Calculated properties

Ti2ZrRuN4 in #187 was studied in HSE03, where its theoretical band gap equals 0.0 eV.